1. PtAg3 [No. 221]: BEEF-vdW mean density of states in a window of roughly ±0.2 eV centred on E_F 0.303 states/eV per atom, mean Fermi speed 9.354 10⁵ m/s
2. IrAsTe [P21/c], (001) surface, 6.2 Å film: GGA-PBEsol calculated band gap 0.0 eV
3. A15 Nb3In, tantalum-for-indium substitution, substituted fraction x = 1/8: mBEEF (remark: doubtful: it includes the strain energy of another functional's geometry) ΔE_sub -0.5 eV
4. Hf2VS4Te2 [C2/m], sheet, 1 layer: HISS calculated band gap 0.0 eV
5. V2CdBr6 [No. 12], 2D form, 2-layer: r²SCAN+D3(BJ)-ATM (remark: not the ground state) net magnetization 0.7 Bohr magnetons per atom
6. HfIr5Al4 [P4/mmm], (110) surface, 4.2 Å film: GGA-PBEsol work function Φ 4.8 eV
7. NiCu3Al(11-20) slab [No. 160], 9.1 Å thick layer: MS1 (remark: doubtful) spin polarization ratio near the Fermi energy -22.95 %
8. Sc2InN [No. 63]: AM05 mean density of states in a window of roughly ±0.2 eV centred on E_F 0.676 states/eV per atom